Simulation summary

formula  space group  system  functional  remark  result
Ga2TeS  -  sheet  GGA-PBE  doubtful  electron affinity 4.62 eV
BiVNa2O6  R3  -  GGA-PBEsol  -  formation enthalpy -1.69 eV atom⁻¹